Computed values

Zr(NEtMe)4 adsorbed on bare anatase TiO2(101), coverage 0.52 per nm², intact by HSE06-D3//r2SCAN+rVV10 (remark: not checked against measurements; partly dissociated, with a bond stretched by over 18%) → Ead (negative values indicate attraction to the surface) -3.51 eV
adsorbate-free Ru (0001) facet, C atom (bonded to 3 H and C; one of 2 alike) of intact adsorbed SiMe3(NEt2), coverage 0.99 per nm² by r2SCAN+rVV10 → length of the C–H bond 1.09 Å, C–C bond length 1.52 Å, height above the topmost non-hydrogen atom of the adsorbate-free surface 4.0 Å